Relaxed structures from a DFT study of the ligand transfer F* + AlCl(CH3)2 → Cl* + AlF(CH3)2, which hands Cl to a top Al atom (originally bonded to 2 O and 2 F; already with 1 Cl in place of as many F) on fluorinated α-Al2O3(0001), with 10.2 F per nm²

They can include metastable forms and reference structures, such as a clean host or a free molecule. Learned potentials proposed many of the starting structures, and made any amorphous part.

A slab (Al57C2Cl2F27H6O70), relaxed in r2SCAN+rVV10 with the first 42 atoms held:
164
Lattice="12.5758 0 0 -6.2879 10.891 0 0 0 27.5" pbc="T T F"
F 8.126 1.446 6.001
F 3.639 3.002 6.001
F -0.848 4.56 6
F 7.23 6.113 6.001
F 2.74 7.672 6
F -1.755 9.225 6
F 6.331 10.783 6
Al 0.031 0.167 7.603
Al 8.114 1.724 7.604
Al 3.624 3.28 7.603
Al -0.867 4.836 7.604
Al 7.217 6.391 7.604
Al 2.726 7.947 7.604
Al -1.766 9.503 7.603
F 8.436 0.029 8.319
F 3.944 1.584 8.319
F -0.547 3.14 8.318
F 7.538 4.697 8.318
F 3.046 6.253 8.318
F -1.445 7.808 8.318
F 6.639 9.364 8.318
O 11.106 0.622 8.385
O 1.325 1.072 8.357
O 6.614 2.178 8.385
O 9.409 2.628 8.357
O 2.123 3.734 8.385
O 4.918 4.184 8.357
O -2.368 5.29 8.385
O 0.427 5.74 8.357
O 5.716 6.846 8.385
O -4.065 7.295 8.357
O 1.225 8.402 8.385
O 4.02 8.852 8.357
O -3.267 9.957 8.384
O -0.472 10.407 8.357
Al 5.508 1.033 9.221
Al 1.017 2.589 9.221
Al 9.102 4.145 9.221
Al 4.61 5.701 9.221
Al 0.118 7.257 9.221
Al -4.372 8.813 9.221
Al 3.712 10.369 9.221
Al 2.662 0.47 9.543
Al 10.748 2.026 9.543
Al 6.254 3.581 9.545
Al 1.765 5.138 9.543
Al -2.727 6.694 9.541
Al 5.357 8.249 9.544
Al 0.866 9.805 9.542
O 4.29 0.11 10.469
O 6.814 0.526 10.489
O 9.611 0.9 10.469
O -0.201 1.662 10.468
O 2.323 2.078 10.486
O 5.117 2.455 10.47
O 7.882 3.221 10.468
O 10.405 3.639 10.484
O 0.628 4.011 10.462
O 3.392 4.78 10.465
O 5.915 5.192 10.487
O 8.711 5.568 10.466
O -1.103 6.337 10.46
O 1.425 6.752 10.484
O 4.221 7.124 10.469
O 6.984 7.889 10.468
O -3.068 8.306 10.488
O -0.27 8.681 10.467
O 2.493 9.445 10.469
O 5.016 9.862 10.489
O -4.762 10.235 10.468
Al 0.017 0.01 11.296
Al 8.1 1.566 11.296
Al 3.603 3.124 11.298
Al -0.882 4.681 11.291
Al 7.2 6.232 11.293
Al 2.709 7.787 11.297
Al -1.782 9.346 11.295
Al 5.374 1.032 11.823
Al 0.885 2.587 11.824
Al 8.972 4.141 11.82
Al 4.471 5.696 11.824
Al -0.012 7.256 11.815
Al -4.503 8.81 11.821
Al 3.581 10.365 11.821
O 11.154 0.515 12.635
O 6.663 2.07 12.63
O -0.635 3.248 12.629
O 2.184 3.623 12.612
O -2.32 5.18 12.628
O 0.2 5.609 12.625
O 5.762 6.736 12.628
O 8.289 7.151 12.649
O -1.522 7.921 12.648
O 1.272 8.297 12.63
O 6.559 9.475 12.65
O -3.218 9.852 12.63
O 8.359 0.139 12.655
O 1.102 0.93 12.659
O 3.863 1.693 12.66
O 9.188 2.485 12.651
O 4.698 4.041 12.651
O 7.46 4.805 12.652
O 2.96 6.358 12.658
O 3.798 8.708 12.652
O -0.693 10.266 12.653
Al 2.727 0.574 13.588
Al 10.823 2.133 13.577
Al 6.32 3.68 13.578
Al 1.806 5.22 13.597
Al -2.653 6.788 13.571
Al 5.424 8.348 13.575
Al 0.934 9.906 13.579
Al 12.459 0.007 13.892
Al 7.97 1.563 13.89
Al 3.466 3.122 13.892
Al -0.991 4.668 13.885
Al 7.071 6.226 13.885
Al 2.576 7.779 13.889
Al -1.912 9.342 13.888
O 6.857 0.422 14.736
O 10.463 3.534 14.731
F 0.594 4.15 14.667
O 5.967 5.087 14.737
O 1.469 6.651 14.739
O -3.015 8.194 14.727
O 5.067 9.754 14.736
F 9.531 1.013 14.812
O -0.423 1.524 14.776
O 2.362 1.992 14.755
F 5.044 2.566 14.801
O 7.664 3.078 14.764
O 3.176 4.635 14.766
F 8.634 5.679 14.811
O -1.321 6.184 14.757
F 4.144 7.236 14.815
O 6.759 7.74 14.757
F -0.351 8.789 14.818
O 2.273 9.3 14.765
F -4.831 10.322 14.796
O -2.22 10.857 14.767
Al 5.359 0.873 15.527
Al 8.962 3.987 15.505
Al 4.465 5.542 15.51
Al -0.034 7.089 15.513
Al -4.515 8.63 15.509
Al 3.565 10.21 15.509
Al 0.887 2.266 15.681
F 0.457 3.451 16.921
F 8.969 4.229 17.119
F 4.434 5.769 17.126
F -0.048 7.31 17.13
F -4.506 8.774 17.133
F 3.563 10.484 17.118
Cl 1.227 0.885 17.447
Cl 5.337 1.174 17.573
H 10.649 1.867 18.369
Al 0.453 2.746 18.649
H 2.824 3.649 18.946
C -1.385 2.429 19.135
H -1.929 3.363 19.298
C 1.939 3.549 19.58
H 1.684 4.551 19.938
H 11.116 1.848 20.059
H 2.236 2.965 20.455
